With r2SCAN+rVV10, we obtain for the bismuth scandium selenide BiScSe2 [No. 166] a net spin moment of 0.00 Bohr magnetons per atom. With r²SCAN, we obtain for Ruddlesden–Popper Li2SrNb2O7 [No. 63] a net spin moment of 0.00 Bohr magnetons per atom. Calculations on LiGeTe2 [P-1] with r²SCAN yield a net spin moment of 0.00 Bohr magnetons per atom. With r²SCAN, we obtain for CsSb2F7 [No. 15] a net spin moment of 0.00 Bohr magnetons per atom. Calculations on ZnBeSi2N4 [No. 82] with HSE yield a net spin moment of 0.00 Bohr magnetons per atom. Calculations on Cu2WO5 [C2/m] with r2SCAN+U (remark: the magnetic order is undecided) yield a net spin moment of 0.12 Bohr magnetons per atom. Calculations on Cd2Ge3O8 [No. 12] with r²SCAN yield a net spin moment of 0.00 Bohr magnetons per atom. Calculations on the yttrium scandium oxide YScO3 [No. 62] with PBE0 yield a net spin moment of 0.00 Bohr magnetons per atom.